First-principles data

Calculations on TiSi2C3 [#156] (at 10 GPa) with LDA yield a computed smallest valence-to-conduction band gap at the same k-point of 1.178 eV. Calculations on GaAl3As3Sb [#8] (-1% biaxial strain in the (100) plane) with HSE06 yield a computed smallest valence-to-conduction band gap at the same k-point of 1.607 eV, an elastic strain energy of 2.446 meV/atom and an avg. in-plane stress (+ = tension) of -1.631 GPa. Calculations on MoSiGe [#153] with HSE06 yield a computed smallest valence-to-conduction band gap at the same k-point of 0.963 eV. Calculations on Ba3SrTa2O9 [P-3m1] (+2% biaxial strain in the (0001) plane) with PBEsol yield a computed smallest valence-to-conduction band gap at the same k-point of 3.386 eV.